crystal	method	log10 of the forward rate constant in s⁻¹ at 200 °C	log10 of the forward rate constant in s⁻¹ at 300 °C	log10 of the forward rate constant in s⁻¹ at 400 °C	log10 of the reverse rate constant in s⁻¹ at 300 °C, per site at unit coverages	log10 of the reaction probability per gas-surface collision at 300 °C
decomposition of surface-bound CH2CCH2 to surface-bound CH2CCH and hydrogen adatom on Mo(321)	harmonic transition-state theory on RPBE//rev-vdW-DF2	9.7	10.3	10.8	2.4	0.0